First-principles data

TaSe2 (tantalum(IV) selenide), 2D slab, at the lattice parameters of TaS2
functional: r2SCAN meta-GGA
E_vac − E_F: 5.4 eV

TiSnSe4, sheet, -1% biaxial strain in its plane
functional: LDA+SOC
E_vac − E_F: 5.9 eV

Hf2VSe6, 2D slab, biaxial strain ε_∥ = -0.5%
functional: DFT (PBE)
E_vac − E_F: 5.5 eV

Ge2MnS4, 2D slab
functional: rev-vdW-DF2
E_vac − E_F: 5.8 eV

WHfTe4, sheet
functional: DFT (PBE)
E_vac − E_F: 5.0 eV

TiVHfS6, 2D slab
functional: revPBE
E_vac − E_F: 5.7 eV

In2Te3 (indium sesquitelluride), 2D slab
functional: PBE+D4
E_vac − E_F: 5.3 eV

TaWS4, sheet, +0.75% uniaxial strain in its plane, at right angles to a shortest lattice vector
functional: DFT (PBE)
E_vac − E_F: 5.8 eV

Hf3TaS6Se2, 2D slab, biaxial strain ε_∥ = +6%
functional: SCAN
E_vac − E_F: 5.2 eV

ZrTiSe4, sheet, -0.8% biaxial strain in its plane
functional: PBE+SOC
E_vac − E_F: 5.3 eV

TiSSe, 2D slab
functional: PBE+SOC
E_vac − E_F: 5.5 eV

VCrBr6, 2D slab, at the lattice parameters of VCrCl6
functional: DFT (PBEsol)
E_vac − E_F: 5.3 eV

NbTe2, sheet
functional: DFT (PBE)
E_vac − E_F: 5.0 eV

MoReS4, sheet, +3% biaxial strain in its plane
functional: DFT-LDA
E_vac − E_F: 4.6 eV

TiMoTe4, 2D slab, at the lattice parameters of WMoTe4
functional: optB88-vdW
E_vac − E_F: 5.0 eV

YCI, 2D slab, biaxial strain ε_∥ = -1.2%
functional: rSCAN
E_vac − E_F: 4.5 eV